When trigonal Ni3AlO6 [No. 164] is calculated with r²SCAN, the density is 5.07 g/cm^3, the atomization energy per atom is 5.04 eV per atom and the electronic density of states at the Fermi level N(EF) is 0.19 per eV per atom.

When hexagonal BaMoS3 [No. 174] is calculated with r²SCAN, the net magnetic moment μ is 0.00 Bohr magnetons per atom.

When orthorhombic ZnAl6SiP8 [No. 44] is calculated with HSE06, on LAK's cells, the derivative of the HSE06 energy gap with respect to ln V is -1.05 eV and the HSE06 gap pressure coefficient ∂Eg/∂p is 11.6 meV per GPa.

We ran r²SCAN+DMFT at 600 K with a fixed double counting on Ni2Pd4Te [P4/mmm] (double counting: fixed, bands: r2scan, kelvin: 600) and found that its relative DMFT spectral weight of the magnetic ions at the poorer gap edge (taken as 0 for no gap or a gap set by a wide band) is 0.00 %.

When orthorhombic Ca2Fe2TaN5 [No. 29] is calculated with r²SCAN, the density is 5.26 g/cm^3, the energy relative to competing phases is 79 meV per atom and the atomization energy per atom is 5.41 eV per atom.

When Fe3CrMo2O12 [P-1] is calculated with r²SCAN+U, the modulus of rigidity is 57 GPa and the Young's modulus of elasticity is 148 GPa.

We ran revTPSS on cubic Fe4Ga3Ge [No. 229] and found that its atomic volume is 11.5 Å^3/atom.

We ran r²SCAN+rVV10 on monoclinic Si2S5 [No. 15] and found that its E_form is -0.59 eV per atom.